DFT results

solid Cd(C6H10NS2)2(py) (C6H10NS2 has SMILES S=C([S-])N1CCCCC1), molecular crystal in the P21/c structure, primitive cell of 4 formula units by rev-vdW-DF2 → average Cd–S bond length 2.638 Å, average Cd–N bond length 2.345 Å, closest intermolecular C···H contact 2.62 Å, minimum intermolecular H–H distance 2.08 Å, closest intermolecular S···H contact 2.78 Å, closest intermolecular Cd···S contact 4.00 Å